Calculated properties

formula, space group, system, theory, remark, result
O diffusion along the Σ7 (0001) twist grain boundary in hcp Ru, -, -, r2SCAN meta-GGA, this method missed its lab check, oxygen interstitial migration energy in the [3-1-20] direction 1.33 eV; oxygen interstitial migration energy in the [-15-40] direction 1.33 eV
rutile germania, #136, "silver on the germanium site (Ag_Ge), spin state with total moment 1 μB for defect charge 0 and 2 μB for defect charge -1", r2SCAN meta-GGA, "such barriers missed their lab check, and real ones can be far lower", "height of the crossing point above the initial-state minimum in the configuration coordinate diagram, electron capture at q = 0 0.16 eV; Marcus-theory energy barrier to electron capture, initial charge 0 0.22 eV; Marcus barrier height for hole trapping at the defect with charge -1 0.00 eV"
"magnesium- and zirconium-codoped wurtzite AlN, with 16.7% and 16.7% of cation sites occupied, respectively", -, "biaxially strained (+3%) (0001) film, single Al32Mg8Zr8N48 SQS, coherent polarization reversal through the layered hexagonal phase", HSE06 on r2SCAN+rVV10 geometries, not checked against measurements, ΔEsw (switching barrier) 88.6 meV per formula unit
"Hf0.5Zr0.5O2 (polar orthorhombic, Pca2_1) co-doped with La on 3.12% and Gd on 3.12% of cation sites, with charge-compensating vacancies on 1.56% of the O sublattice", -, "unstressed, one Hf15Zr15LaGdO63 SQS, uniform polarization inversion, SA-type oxygen displacement across the cation planes, Pbcm structure on the path", DFT (PBEsol), not checked against measurements, "ΔEsw (switching barrier) 140.3 meV per formula unit; energy of the switched state referenced to the as-built state, dopants staying on the same sites -3.0 meV per formula unit; ½ΔP on switching, c-axis component 65.8 μC cm⁻²"